compound & space group & case & method & remark & result \\
\hline
scandium monogermanide (ScGe) & Cmcm, No. 63 & biaxially strained by -0.8% in the (001) plane & DFT-PBEsol & - & DOS near E$_{F}$ (about ±0.2 eV) 0.507 states/eV per atom; avg. Fermi velocity v$_{F}$ 4.469 10⁵ m/s; ΔE vs. the undeformed cell 1.471 meV/atom; mean in-plane stress σ$_{∥}$ (positive = tensile) -1.712 GPa \\
Co$_{3}$TiZn$_{2}$ & P4/mmm, No. 123 & - & DFT (LDA) & - & DOS near E$_{F}$ (about ±0.2 eV) 0.625 states/eV per atom \\
AlCuNi$_{2}$ & I4/mmm, No. 139 & +1% (001) biaxial strain, out-of-plane dimension fixed & DFT-r2SCAN & - & DOS near E$_{F}$ (about ±0.2 eV) 0.309 states/eV per atom; avg. Fermi velocity v$_{F}$ 7.056 10⁵ m/s; ΔE vs. the undeformed cell 2.746 meV/atom; mean in-plane stress σ$_{∥}$ (positive = tensile) 3.753 GPa \\
AgBaMg & P$\bar{6}$m2, No. 187 & - & DFT-PBEsol & - & DOS near E$_{F}$ (about ±0.2 eV) 0.672 states/eV per atom; avg. Fermi velocity v$_{F}$ 5.171 10⁵ m/s; Hill-averaged shear modulus G$_{H}$ 7.94 GPa; aggregate Young's modulus Y (VRH) 21.67 GPa; elastic stiffness constant C$_{11}$ 43.53 GPa; elastic stiffness constant C$_{12}$ 32.83 GPa \\
SrZn$_{2}$ & P6/mmm, No. 191 & - & DFT-r2SCAN & - & DOS near E$_{F}$ (about ±0.2 eV) 0.689 states/eV per atom; avg. Fermi velocity v$_{F}$ 6.161 10⁵ m/s; Drude plasma energy ħω_p averaged over directions 6.037 eV; bare in-plane plasma frequency ω$_{p}$,ab 6.285 eV; free-carrier plasma energy in the c direction 5.508 eV; direction-averaged ρλ 10.41 10⁻¹⁶ Ω m² \\
S$_{2}$SeSn$_{2}$Te & P3m1, No. 156 & using the Ti$_{2}$S$_{2}$SeTe cell parameters & rVV10 & - & DOS near E$_{F}$ (about ±0.2 eV) 0.372 states/eV per atom \\
BCuMgRh$_{2}$ & P4/mmm, No. 123 & - & DFT-PBEsol & doubtful & DOS near E$_{F}$ (about ±0.2 eV) 0.112 states/eV per atom \\
Co$_{2}$FePd$_{5}$ & I4/mmm, No. 139 & - & DFT-r2SCAN & - & DOS near E$_{F}$ (about ±0.2 eV) 0.716 states/eV per atom; spin polarization near E$_{F}$ -71.65 %; largest local spin magnetic moment μ$_{spin}$ 3.547 μB \\
CSi$_{3}$ & C2/m, No. 12 & biaxially strained by -0.75% in the (001) plane & optB86b-vdW & - & DOS near E$_{F}$ (about ±0.2 eV) 0.255 states/eV per atom \\
HfMoS$_{3}$Te & P3m1, No. 156 & - & DFT-HSE06 & - & DOS near E$_{F}$ (about ±0.2 eV) 0.227 states/eV per atom \\
Cr$_{3}$MoNb$_{2}$ & R$\bar{3}$m, No. 166 & biaxially strained by +0.5% in the (0001) plane & AM05 & - & DOS near E$_{F}$ (about ±0.2 eV) 1.227 states/eV per atom \\
AlB$_{2}$P$_{4}$Sb & Pm, No. 6 & - & DFT-HSE06 & - & DOS near E$_{F}$ (about ±0.2 eV) 0.105 states/eV per atom \\
AgHfZnZr & P4mm, No. 99 & using the HfZrAuAg cell parameters & HISS & - & DOS near E$_{F}$ (about ±0.2 eV) 0.223 states/eV per atom; avg. Fermi velocity v$_{F}$ 7.348 10⁵ m/s \\
PdCuZn2 & P4/mmm & - & rev-vdW-DF2 & - & DOS near E$_{F}$ (about ±0.2 eV) 0.370 states/eV per atom; avg. Fermi velocity v$_{F}$ 7.786 10⁵ m/s \\
Au$_{2}$CdTi & Fm$\bar{3}$m, No. 225 & - & HSE12s & - & DOS near E$_{F}$ (about ±0.2 eV) 0.451 states/eV per atom; avg. Fermi velocity v$_{F}$ 6.008 10⁵ m/s \\
GaNbNi$_{4}$ & C2/m, No. 12 & biaxially strained by +2% in the (010) plane & DFT-HSE06 & doubtful: it relaxed to a cell whose proportions differ from the given one's by over 8% & DOS near E$_{F}$ (about ±0.2 eV) 0.440 states/eV per atom; ΔE vs. the undeformed cell 3.552 meV/atom; mean in-plane stress σ$_{∥}$ (positive = tensile) 2.142 GPa \\